Calculated properties

Ag2W3 (space group Fmmm, orthorhombic), ε_biax = +2.4% in the (100) plane by EAM (force field) => E(ε) − E(0) 15.71 meV per atom, ⟨σ∥⟩ (tension positive) 6.013 GPa
anatase TiO2, ε_biax = -1% in the (110) plane by PBEsol => E(ε) − E(0) 1.681 meV per atom, ⟨σ∥⟩ (tension positive) -2.178 GPa
GaPb2SbO6 (space group P4/mmm, tetragonal), under uniaxial strain of +2.25% in the [110] direction, other dimensions fixed by PBEsol => E(ε) − E(0) 5.420 meV per atom, uniaxial stress (+ tensile, − compressive) 6.442 GPa
ordered InP0.5As0.5 (space group P-4m2, tetragonal), ε_biax = +1.5% in the (001) plane by GFN1-xTB (tight binding) => E(ε) − E(0) 2.248 meV per atom, ⟨σ∥⟩ (tension positive) 0.884 GPa
Pt4S3Se3Te2 (space group Pm, monoclinic), uniaxial strain ∥ [010]: -1.6% by PET-OMat-S (machine-learned potential) (remark: doubtful: it relaxed to a cell whose proportions differ from the given one's by over 8%) => E(ε) − E(0) 1.674 meV per atom, uniaxial stress (+ tensile, − compressive) -1.493 GPa
Li3AgH8N4 (space group I-4, tetragonal), ε_biax = +3% in the (001) plane by MACE-MPA-0+D3(BJ) (machine-learned potential) => E(ε) − E(0) 2.670 meV per atom, ⟨σ∥⟩ (tension positive) 1.548 GPa
In3Ag5Sb4 (space group Pmm2, orthorhombic), +1.8% shear, axes [001] and [010] by PET-OMat-S (machine-learned potential) => E(ε) − E(0) 0.401 meV per atom, tangential stress 0.258 GPa
γ-CuCl, ε_biax = +0.75% in the (110) plane by GFN1-xTB (tight binding) => E(ε) − E(0) 0.515 meV per atom, ⟨σ∥⟩ (tension positive) 0.531 GPa
VTiHf2O8 (space group Cm, monoclinic), +3.6% biaxial (001) strain at constant perpendicular cell length by MACE-MPA-0+D3(BJ) (machine-learned potential) => E(ε) − E(0) 28.15 meV per atom, ⟨σ∥⟩ (tension positive) 8.151 GPa
Cd2Mg2S3Se (space group Cmmm, orthorhombic), ε_biax = +2% in the (010) plane by PET-OMAD-S (machine-learned potential) => E(ε) − E(0) 6.563 meV per atom, ⟨σ∥⟩ (tension positive) 2.594 GPa
CaCdBr4 (space group P2/m), +3% uniaxial strain along [001], other dimensions held by PBE+D3(BJ) => E(ε) − E(0) 3.220 meV per atom, uniaxial stress (+ tensile, − compressive) 1.105 GPa
ZnMgGe2O6 (space group R3, rhombohedral), ε_biax = +3% in the (0001) plane by PBEsol => E(ε) − E(0) 22.17 meV per atom, ⟨σ∥⟩ (tension positive) 12.02 GPa
LaIrIn5 (space group P4/mmm), -0.8% biaxial strain in the (001) plane by PET-MAD-S 1.6 (machine-learned potential) => E(ε) − E(0) 1.108 meV per atom, ⟨σ∥⟩ (tension positive) -0.934 GPa
ordered PbS0.5Se0.5 (space group R-3m, rhombohedral), uniaxial strain ∥ [1-100]: -0.5% by LDA => E(ε) − E(0) 0.148 meV per atom, uniaxial stress (+ tensile, − compressive) -0.307 GPa
Mo2NbCN2 (space group Pm), -1.2% biaxial strain in the (001) plane by PET-MAD-S 1.6 (machine-learned potential) => E(ε) − E(0) 4.796 meV per atom, ⟨σ∥⟩ (tension positive) -5.736 GPa
β-Si3N4 (space group P63/m, hexagonal), ε_biax = +1% in the (10-10) plane by PET-MAD-S 1.6 (machine-learned potential) => E(ε) − E(0) 2.986 meV per atom, ⟨σ∥⟩ (tension positive) 4.531 GPa
Mo3WSeTe7 (space group P3m1, trigonal), uniaxial strain ∥ [11-20]: -1.5% by rev-vdW-DF2 => E(ε) − E(0) 2.332 meV per atom, uniaxial stress (+ tensile, − compressive) -2.003 GPa
TiSr2N2Br2 (space group I4/mmm, tetragonal), uniaxial strain ∥ [001]: +1.6% by LAK => E(ε) − E(0) 0.242 meV per atom, uniaxial stress (+ tensile, − compressive) 0.487 GPa
SnGe2N4 (space group Pm, monoclinic), under uniaxial strain of -2.25% in the [100] direction, other dimensions fixed by PBE => E(ε) − E(0) 4.165 meV per atom, uniaxial stress (+ tensile, − compressive) -3.938 GPa
ordered Ge0.625Si0.375 (space group P3m1, trigonal), uniaxial strain ∥ [11-20]: -1.6% by PBEsol => E(ε) − E(0) 2.574 meV per atom, uniaxial stress (+ tensile, − compressive) -2.302 GPa
GaAs, ε_biax = +0.75% in the (110) plane by PBEsol+D3(BJ) => E(ε) − E(0) 1.019 meV per atom, ⟨σ∥⟩ (tension positive) 1.271 GPa
2H-SnS2, +0.75% shear, axes [11-20] and [0001] by MACE-MPA-0+D3(BJ) (machine-learned potential) => E(ε) − E(0) 0.051 meV per atom, tangential stress 0.100 GPa
SiO2 (space group P6422), -3.6% biaxial strain in the (11-20) plane by non-SCC DFTB (tight binding) => E(ε) − E(0) 22.39 meV per atom, ⟨σ∥⟩ (tension positive) -7.541 GPa
Mg4Zn3O7 (space group R3m), +1% biaxial strain in the (0001) plane by rigid-ion Morse (force field) => E(ε) − E(0) 2.077 meV per atom, ⟨σ∥⟩ (tension positive) 3.505 GPa
B7N4P3 (space group R3m, rhombohedral), +1.5% biaxial (0001) strain at constant perpendicular cell length by PET-MAD-S 1.6 (machine-learned potential) => E(ε) − E(0) 6.245 meV per atom, ⟨σ∥⟩ (tension positive) 7.750 GPa
Al6Cu2Rh (space group C2/m, monoclinic), uniaxial strain ∥ [100]: -1% by PBE => E(ε) − E(0) 0.670 meV per atom, uniaxial stress (+ tensile, − compressive) -1.300 GPa
CuSr2O3 (space group Immm, orthorhombic), uniaxial strain ∥ [010]: +1.5% by SevenNet-0 (machine-learned potential) => E(ε) − E(0) 1.372 meV per atom, uniaxial stress (+ tensile, − compressive) 1.960 GPa
Y2RhZn (space group P4/mmm), +3% biaxial strain in the (001) plane, other dimensions held by MACE-MPA-0 (machine-learned potential) => E(ε) − E(0) 21.78 meV per atom, ⟨σ∥⟩ (tension positive) 4.988 GPa
W3S5Te, 2D sheet, isotropic in-plane strain of +0.75% by PET-OMat-S (machine-learned potential) => E(ε) − E(0) 1.535 meV per atom, average in-plane stress (tensile positive) 1.079 N/m
Cd4SiS6 (space group Cc, monoclinic), +1.8% shear, axes [010] and [100] by SevenNet-0 (machine-learned potential) => E(ε) − E(0) 0.352 meV per atom, tangential stress 0.258 GPa
CuAl (space group P4/mmm, tetragonal), under uniaxial strain of -2.25% in the [110] direction, other dimensions fixed by EAM (force field) (remark: doubtful: it relaxed to a cell whose proportions differ from the given one's by over 8%) => E(ε) − E(0) 5.099 meV per atom, uniaxial stress (+ tensile, − compressive) -5.718 GPa
ordered Sn0.375Si0.625 (space group Cm, monoclinic), uniaxial strain ∥ [100]: -2.4% by LDA => E(ε) − E(0) 5.609 meV per atom, uniaxial stress (+ tensile, − compressive) -3.033 GPa